{"formula": "ordered Rb0.5Li0.5CuTe", "sg": "P-3m1", "xc": "WC", "electron effective mass [m_e]": 0.12}
{"formula": "Ag6SiCrO8", "sg": "R3", "xc": "PBEsol+U", "remark": "doubtful: it relaxed to a cell whose proportions differ from the given one's by over 8%", "electron effective mass [m_e]": 0.82}
{"formula": "HfZr3O8", "sg": "Amm2", "case": "-1% biaxial strain in the (001) plane", "xc": "r2SCAN", "electron effective mass [m_e]": 0.90}
{"formula": "rubidium bismuth sulfide (RbBiS2)", "sg": "R-3m", "xc": "PBE+D3(BJ)", "electron effective mass [m_e]": 0.24}